| Compound | Method | Remark | Result |
|---|---|---|---|
| non-crystalline Si0.54La0.4B0.06O1.77 | r2SCAN+rVV10 | a learned potential made the glass | minimum thermal conductivity at 300 K (Cahill-Pohl model) 0.85 W/(m·K); Cahill-Pohl lower limit to the thermal conductivity at high T 0.94 W/(m·K); longitudinal acoustic (LA) sound velocity vLA 4.84 km s⁻¹; shear sound velocity 2.54 km s⁻¹ |
| amorphous Si60Ta40 oxynitride with 31% N | r2SCAN meta-GGA | a learned potential made the glass | ΔE_form -2.228 eV atom⁻¹ |